Calculated properties

Sr3Be2ZnSi3 (space group Cmcm), (010) surface
functional: r2SCAN
specific surface energy: 0.87 J m-2

Y2Cd2O6H6Cl3F (space group P21/m, no. 11)
functional: HSE06+D3
magnetic moment per atom: 0.00 Bohr magnetons per atom

TlAsO4 (112) surface (space group Cmcm, no. 63)
functional: band alignment in G0W0 (on r2SCAN's bands)
remark: about 0.7 eV more on a face of like energy; a learned potential puts a cut that couldn't be used 0.05 J/m² lower
G0W0 ionization potential: 9.03 eV
electron affinity χ of the lowest-energy surface from G_0W_0: 6.63 eV

Co9LaSi4 (space group I4/mcm, no. 140)
functional: r2SCAN
volume per atom: 12.4 Å³/atom